Computed values

r²SCAN run on Na2CdF4 (space group I-42d, No. 122) (remark: without LO-TO splitting) finished: highest zone-center phonon frequency = 406 cm⁻¹
r²SCAN run on Ti3N2H (space group C2/m, No. 12) finished: formation energy = -1.48 eV per atom